Crystal	Space group	Case	Method	ωE (stiffest axis, all other atoms clamped) [cm^-1]	ν̃_E (intermediate-stiffness axis, all other atoms fixed) [cm^-1]	Einstein-oscillator wavenumber ν̃_E for one atom vibrating along its axis of smallest force constant in an otherwise rigid lattice [cm^-1]
4H-SiC	P63mc	Si on C's site, 4H polytype, charge 0, C3v symmetry, atom: the defect's Si, with 4 Si as neighbours	DFT (r2SCAN)	529	520	519